Simulation summary

formula  symmetry  case  theory  remark  result
α-quartz SiO<sub>2</sub>  -  Ge–Al defect pair (Ge<sub>Si</sub>–Al<sub>Si</sub>), net spin 2 μB at charge +1 and 1 μB at charge 0, in a metastable form at charge +1  HSE06 + one-dimensional multiphonon theory  the pair isn't bound at some charges; from an extrapolated curve; such values missed their lab check badly, and real capture can be far faster  σ<sub>p</sub> (direct multiphonon, 300 K, q = 0) 4e-17 cm²; σ<sub>p</sub> (direct multiphonon, 150 K, q = 0) 2.7e-18 cm²; σ<sub>p</sub> (direct multiphonon, 450 K, q = 0) 1.4e-16 cm²; C<sub>p</sub> (300 K, direct multiphonon capture, defect charge q = 0 before capture) 2.3e-10 cm³/s; apparent activation energy E<sub>σ</sub> for hole capture at charge 0, from the cross-section near 300 K 0.09 eV
oxidation of the Si-Si bond of cluster-model silicon, SiH<sub>3</sub>-SiH<sub>3</sub>, by the HO<sub>2</sub>⁻ ion in water  -  1 further explicit water, etchant at 1 mol/L, multistep oxidation  B3LYP-D4/C-PCM  this method missed its lab check; with so few waters the barrier may be far off  Gibbs free energy increase at 25 °C between the two points that define the ωB97M-V barrier 44.5 kJ mol⁻¹
β-Si<sub>3</sub>N<sub>4</sub>(0001) terminated with 6.0 NH<sub>2</sub> and 6.0 NH groups per nm²  -  reaction Al-N-H* + BCl3 → Al-N-BCl2* + HCl (next cycle's ligand exchange; following N-H* + AlMe3 → N-AlMe2* + CH4 and then N-AlMe2* + NH3 → N-AlMe(NH2)* + CH4 and then N-AlMe(NH2)* + NH3 → N-Al(NH2)2* + CH4; the grafted Al is bonded to one N and two NH2 of the surface), 1.50 nm² cell  r2SCAN+rVV10  -  saddle-point distance R(B···N) of the bond formed in the reaction 1.41 Å; TS bond length of the scissile N-H bond 1.95 Å; TS bond length of the scissile B-Cl bond 2.51 Å
alpha-Al<sub>2</sub>O<sub>3</sub>  -  vacancy–C defect pair (V<sub>O</sub>–C<sub>O</sub>), net spin 1 μB at charge +3 and 0 μB at charge +2  HISS  it has rearranged away from the named sites; one charge is never the lowest (negative U); such values missed their lab check  photoluminescence linewidth at 0 K for recombination of a conduction-band electron with the defect in charge state +3 0.82 eV; emission linewidth at 0 K for hole capture by the +2 charge state 0.78 eV
gaseous Nb(SiH3)Cl4  -  name: tetrachloro(silyl)niobium  binary-encounter-Bethe (BEB) theory on G0W0 levels//ωB97X-D3(BJ)  not checked against measurements  electron-impact ionisation rate coefficient for Maxwellian electrons at kT = 2 eV 5e-16 m³/s; electron-impact ionisation rate coefficient for Maxwellian electrons at kT = 3 eV 4.6e-15 m³/s; electron-impact ionisation rate coefficient for Maxwellian electrons at kT = 5 eV 3.2e-14 m³/s; electron-impact ionisation rate coefficient for Maxwellian electrons at kT = 10 eV 1.7e-13 m³/s
cubic BN (F-43m) with Cd on 3.12% of the B sites (2.7×10²¹ cm⁻³)  -  periodic array of neutral dopants, at the undoped r2SCAN lattice, no spin-orbit coupling  HSE06 on r2SCAN geometries  not checked against measurements; one dopant per cell can't show mixed charge states  host-band free-carrier count per dopant 0.00
bare (111)-oriented Al  -  band of the antisymmetric C-H stretch of CH3 bonded to N (4 modes per cell) at the reacting site before the step SiMe3* → SiMe2* + Me* (earlier: SiMe3(NMe2) dissociates at its bond to NMe2), 1.1 nm² cell  r2SCAN+rVV10  such values missed their lab check in r2SCAN+rVV10  ν̃_harm of the band's lowest-wavenumber component 3035 cm-1; highest harmonic frequency in the band 3067 cm-1
aqueous oxidation of the Si-H bond of Si-H on the dimer of a nine-atom cage cut from Si(100) and capped with H (a cluster model of silicon) by peracetic acid with HF  -  3 further explicit waters, etchant at 1 mol/L, its parts already together, an alternative to the lowest path found, multistep oxidation  LC-ωPBE-D3(BJ)/SMD//B3LYP-D4  this method missed its lab check  Gibbs free energy barrier at 25 °C (largest rise from the reactants or any preceding minimum) 152.1 kJ mol⁻¹
a-In–Ga–Zn–O with cation ratio In:Ga:Zn = 1:2:1  -  O atom (bonded to 1 In and 2 Ga; 3.65 Å from the defect) at an O vacancy (charge 0; the missing O was bonded to 1 In and 2 Ga; nearest metals Ga at 1.4 Å, Ga at 1.5 Å, In at 3.3 Å, In at 3.4 Å and Ga at 3.5 Å)  HSE06 on r2SCAN geometries  such values missed their lab check; a learned potential made the glass; includes a lasting rearrangement of the glass; the sign means little, as η is near 1  C_Q (e²qQ/h) of ¹⁷O 5.52 MHz
orthorhombic NiSi  Pnma, orthorhombic  MnP-type structure, axes b < a < c, in uniaxial strain normal to (010), lateral lattice held  RPBE  not well converged with the k-mesh, so an early peak may not be real; past the first instability in r2SCAN  tensile stress (true) at 37% extension 30.4 GPa; tensile stress (true) at 39% extension 29.8 GPa
adsorbate-free Cu (100) facet  -  O atom (bonded to C, and to 2 Cu of the surface; one of 2 alike) of intact adsorbed Mo(CO)6, coverage 0.99 per nm²  RPBE ΔSCF on r2SCAN+rVV10 geometries  not checked against measurements; at best metastable, as a reacted form is lower  O 1s XPS chemical shift (work function of the adsorbate-free surface added) from O bound to C in gas-phase molybdenum hexacarbonyl -3.90 eV
amorphous GeSe  -  reaction Ge-Ge + H2S → Ge-SH + H-Ge of one molecule with one Ge-Ge bond, at one 2.6 Å bond picked as typical, with the attacked Ge bonded to 3 Se and 1 Ge, and the leaving Ge to 2 Se and 1 Ge at angles of 94° and 103° to the bond  r2SCAN on r2SCAN+rVV10 geometries  the same calculation in r2SCAN+rVV10 missed its lab check on reaction energies; a learned potential made the glass; the attacked bond doesn't fully break  energy change on reaction, starting from the free gas and the gas-free glass (negative when favoured) 1.76 eV
monoclinic HfO<sub>2</sub>  -  vacancy–Nb defect pair (V<sub>O</sub>–Nb<sub>Hf</sub>), charge +1, on the O site with 4 Hf at 2.14 to 2.25 Å, atom: Hf with 6 O at 2.04 to 2.20 Å, 2.2 Å from the defect  r2SCAN ΔSCF  such values missed their lab check, which had only other elements; the frozen core may make Hf's shifts 10 to 20% too large  Hf 4f core-level shift (CLS) referenced to the ideal bulk crystal -0.22 eV; Hf 4f BE shift due to initial-state effects, relative to the perfect lattice 0.13 eV; final-state term of the Hf 4f CLS (referenced to the defect-free bulk) -0.35 eV
bare (110)-oriented Mo  -  band of the symmetric Mo-N stretch of NH bonded to three Mo (one mode per cell) at the reacting site after the step NH2* → NH* + H* (earlier: NH2 is adsorbed alone), 1.1 nm² cell  r2SCAN+rVV10  such values missed their lab check in r2SCAN+rVV10; the product may have lower forms  ω<sub>harm</sub> 565 cm-1; ν̃_harm with H replaced by ²H 554 cm-1
amorphous In-Ga oxide (In:Ga = 1:5)  -  O atom (bonded to 3 Ga; 3.65 Å from the defect) at interstitial H (charge -1; as H on metal; nearest metals Ga at 1.5 Å, Ga at 2.7 Å, Ga at 2.9 Å, In at 3.2 Å and Ga at 3.3 Å)  DFT-r2SCAN  such values missed their lab check; a learned potential made the glass; usually not the lowest form at this charge; includes a lasting rearrangement of the glass  C_Q (e²qQ/h) of ¹⁷O 5.71 MHz; quadrupolar asymmetry 0.18
the gas-phase abstraction Al(CH3CH(CH3)O)(CH3)2 + O → Al(CH3CH(CH2)O)(CH3)2 + OH  -  -  ωB97M-V//ωB97X-D3(BJ)  -  Eckart κ(T) for the highest transition state at T = 100 °C 1; Eckart κ(T) for the highest transition state at T = 200 °C 1; Eckart κ(T) for the highest transition state at T = 300 °C 1; Eckart κ(T) for the highest transition state at T = 400 °C 1
bare Si(100) in the p(2×2) buckled-dimer reconstruction  -  surface Si atom (bonded to H and 3 Si; 0.2 Å below the adsorbate-free surface's top heavy atom) beside reacted SiH2(NHtBu)2 (split into C8H21N2Si (on Si) and H (on Si)), coverage 0.42 per nm²  r2SCAN ΔSCF on r2SCAN+rVV10 geometries  its lab check passed, but had no case like this; other products may be lower  BE(Si 2p3/2) relative to E<sub>vac</sub> of the surface prior to adsorption (single-line experimental calibration) 104.10 eV; E<sub>B</sub>(Si 2p3/2) − E<sub>B</sub>(substrate Si 2p3/2) -0.14 eV; Si 2p3/2 BE shift from the substrate line (initial-state part only) -0.32 eV; Si 2p3/2 core-level shift from the substrate line (final-state part only) 0.18 eV
anatase TiO<sub>2</sub>(001) hydroxylated to 4.7 terminal OH groups/nm²  -  O atom (bonded to C and Hf) of intact adsorbed Hf(OMe)4, coverage 0.78 per nm²  HSE06 ΔSCF on r2SCAN+rVV10 geometries  not checked against measurements; the real surface's full reconstruction is left out  ΔBE(O 1s) vs. O bonded to C and Hf in Hf(OMe)4(g) 0.07 eV
antipolar o-Hf<sub>0.5</sub>Zr<sub>0.5</sub>O<sub>2</sub> (Pbca) with 18.8% Tb cation substitution compensated by 4.69% vacancies on the O sublattice  -  stress-free, one quasi-random Hf13Zr13Tb6O61 cell  DFT-PBEsol  not checked against measurements; the antipolar phase is strongly distorted; a more distorted form of the stress-free antipolar phase is lower  minimum pseudocubic lattice parameter 5.109 Å; second-longest pseudocubic lattice parameter 5.134 Å; largest of the three pseudocubic cell lengths 5.220 Å
amorphous InGaZnO<sub>4</sub> generated with a cooling rate of 3 K/ps  -  O atom (neighbours Ga at 1.84 Å (which has 4 O), Ga at 1.97 Å (5 O), In at 2.15 Å (6 O)), defect-free, quenched sample 8, 1 eV broadening, energy scale calibrated to ZnO's measured peak  LAK with a full core hole on r2SCAN geometries  such values missed their lab check; a learned potential made the glass  onset energy of the oxygen K-edge NEXAFS spectrum at the 0.25 Mb level 532.02 eV; O K-edge XAS intensity-weighted average energy (IWAE, 528–548 eV) 538.81 eV; photon energy of the 1st of 4 absorption maxima at the oxygen K edge 534.3 eV; E<sub>peak</sub> (O K-edge XAS, 2nd of 4 peaks) 537.0 eV; O K-edge XANES peak position (peak 3 of 4) 539.5 eV; energy position of peak 4 of 4 in the O K-edge X-ray absorption near-edge structure 543.8 eV
TaSi2  P6222  Fe on Ta's site  RPBE on r2SCAN geometries  not checked against measurements  solution energy of Fe relative to bulk Fe and bulk Ta 1.68 eV
bare GaAs(110) surface  -  surface Ga atom (bonded to 2 As, and to F and N of the adsorbate; 0.2 Å below the adsorbate-free surface's top heavy atom) beside reacted NF3 (split into FN (on As and Ga) and 2 × F (on Ga)), coverage 0.74 per nm²  r2SCAN ΔSCF on r2SCAN+rVV10 geometries  its lab check passed, but had no case like this; other products may be lower  E<sub>B</sub>(Ga 2p3/2) − E<sub>B</sub>(substrate Ga 2p3/2) -0.07 eV; Ga 2p3/2 BE shift from the substrate line (initial-state part only) -0.73 eV; Ga 2p3/2 core-level shift from the substrate line (final-state part only) 0.66 eV
a-In–Ga–Zn–O with cation ratio In:Ga:Zn = 2:1:3  -  O atom (bonded to 1 In and 3 Zn; 1.91 Å from the defect) at interstitial H (charge +1; as a hydroxyl; nearest metals Zn at 2.4 Å, Zn at 2.4 Å, In at 2.5 Å, In at 2.6 Å and In at 2.7 Å)  LAK on r2SCAN geometries  such values missed their lab check; a learned potential made the glass  C_Q (e²qQ/h) of ¹⁷O -3.47 MHz
4H-SiC  -  Si–C defect pair (Si<sub>C</sub>–C<sub>Si</sub>), 4H polytype, charge +1, spin 1/2, on the hexagonal site of C and the quasi-cubic site of Si, about Cs symmetry, nucleus: Si with 4 C at 1.88 to 1.90 Å, 4.84 Å from the atom with the most spin, mean of 2 alike  DD-PBE0 on HSE06 geometries  rough, as it's sensitive to the k-mesh; the isotropic part lacks core polarization  A<sub>iso</sub>(²⁹Si) 6.86 MHz; anisotropic HF interaction constant b for ²⁹Si (defined by A∥ = a + 2b) -4.31 MHz